We ran r2SCAN+rVV10 on rev-vdW-DF2 geometries on an ordered monolayer of the phosphonic acid C10H6F17O3P (R-PO(OH)2 → RPO3H* + ½ H2, R = 1H,1H,2H,2H-perfluorodecyl) on clean Cu(100) (surface density 2.63 molecules per nm², 1 in each cell) (remark: not checked against measurements) and found that its reaction energy per molecule (from the uncoated surface and the gas, negative if favourable) is -2.69 eV and its work function of the uncoated surface is 4.66 eV.

We ran BEEF-vdW on rev-vdW-DF2 geometries on an ordered monolayer of the thiol C2H6S (R-SH → RS* + H*, R = ethyl, H* on a surface anion) on bare (0001) surface of α-Al2O3 (surface density 2.56 molecules per nm², 1 in each cell) (remark: not checked against measurements) and found that its reaction energy per molecule (from the uncoated surface and the gas, negative if favourable) is -1.41 eV.

When an ordered monolayer of the thiol C10H5F17S (R-SH → RS* + ½ H2, R = 1H,1H,2H,2H-perfluorodecyl) on clean Mo(110) (surface density 2.86 molecules per nm², 1 in each cell) is calculated with r2SCAN+rVV10 on rev-vdW-DF2 geometries (remark: not checked against measurements), the reaction energy per molecule (from the uncoated surface and the gas, negative if favourable) is -3.50 eV and the work function of the uncoated surface is 4.76 eV.

We ran r2SCAN+rVV10 on rev-vdW-DF2 geometries on an ordered monolayer of the amine C6H7N (R-NH2 → RNH2*, R = phenyl) on bare Ru(0001) (3.17 molecules per nm², 1 per cell) (remark: not checked against measurements) and found that its reaction energy per molecule (from the uncoated surface and the gas, negative if favourable) is -1.50 eV and its work function of the uncoated surface is 5.17 eV.

We ran optB88-vdW on rev-vdW-DF2 geometries on an ordered monolayer of the phosphonic acid C8H19O3P (R-PO(OH)2 → RPO3H* + H*, R = octyl, H* on a surface anion) on clean (-111) surface of monoclinic HfO2 (surface density 4.58 molecules per nm², 2 in each cell) (remark: not checked against measurements; a proton has passed between the heads, so the equation gives their average form) and found that its reaction energy per molecule (from the uncoated surface and the gas, negative if favourable) is -3.56 eV.